Simulation summary

With PBEsol against the same mixture relaxed again, we obtain for Cr2SnF8 [P-1] (compare: mixture) a ΔE vs. competing-phase mixture (PBEsol) of 2 meV atom⁻¹.

Calculations on AsCuTe [Pnma] (compare: mixture) with PBEsol against the same mixture relaxed again yield a ΔE vs. competing-phase mixture (PBEsol) of 12 meV atom⁻¹.

Calculations on CuNbSe₂ (copper niobium selenide) [Pnnm] (compare: mixture) with PBEsol against the same mixture relaxed again yield a ΔE vs. competing-phase mixture (PBEsol) of 44 meV atom⁻¹.

Calculations on Hf₃TaMo₄C₈ (hafnium tantalum molybdenum carbide) [P6₃/mmc] (compare: mixture) with PBEsol against the same mixture relaxed again yield a ΔE vs. competing-phase mixture (PBEsol) of 25 meV atom⁻¹.

With PBEsol against the same mixture relaxed again, we obtain for CaZrSb₂ (calcium zirconium antimonide) [R3̄m] (compare: mixture) a ΔE vs. competing-phase mixture (PBEsol) of 32 meV atom⁻¹.

Calculations on Ca5YGe3 [Imm2] (compare: mixture) with PBEsol against the same mixture relaxed again yield a ΔE vs. competing-phase mixture (PBEsol) of 72 meV atom⁻¹.

With PBEsol against the same mixture relaxed again, we obtain for FeCoAs (iron cobalt arsenide) [P6̄2m] (compare: mixture) a ΔE vs. competing-phase mixture (PBEsol) of -6 meV atom⁻¹.

Calculations on TiNb₇N₁₂ (titanium niobium nitride) [Pm] (compare: mixture) with PBEsol against the same mixture relaxed again yield a ΔE vs. competing-phase mixture (PBEsol) of 51 meV atom⁻¹.